Crystal  Symmetry  Case  Method  Remark  Formation energy with the Fermi level at midgap [eV]
trigonal CsY(SeO₄)₂  P3̄m1  Va(O), 2d position (1/3, 2/3, 0.09), host decomposition products as chemical reservoirs  r2SCAN with HSE06 band edges  further charges may be stable; The perfect crystal gains by a distortion that a defect or a carrier set off in another calculation, so it is probably unstable at 0 K, and these numbers are for the undistorted form  0.17